First-principles data

With r2SCAN meta-GGA, we obtain for (101) cleavage of Bi$_{2}$O$_{2}$Se (I4/mmm, tetragonal) (anti-ThCr2Si2-type structure, cut between atomic planes 1.10 Å apart, with Bi outermost on both sides) (remark: on a k-mesh that may miss the band edges) a computed E$_{g}$ with the two halves rigidly pulled apart by 1.4 Å of 0.58 eV, a computed E$_{g}$ with the two halves rigidly pulled apart by 1.9 Å of 0.63 eV, a computed E$_{g}$ with the two halves rigidly pulled apart by 2.6 Å of 0.71 eV and a computed E$_{g}$ with the two halves rigidly pulled apart by 3.6 Å of 0.78 eV.